Q: What does ωB97X-D3(BJ) give for gaseous Hf(SH)2⁻ (doublet, anion of: bis(sulfanyl)hafnium)?
A: The Hf-S distance (center to ligand) is 2.443 Å and the S-Hf-S angle is 164 degrees.

Q: What does ωB97X-D3(BJ) give for gaseous Hf(SH)⁺ (singlet, cation of: (sulfanyl)hafnium)?
A: The Hf-S distance is 2.292 Å.

Q: What does ωB97X-D3(BJ) give for gaseous Hf(SH) (name: (sulfanyl)hafnium) (remark: the neutral has a lower form)?
A: The Hf-S distance is 2.388 Å.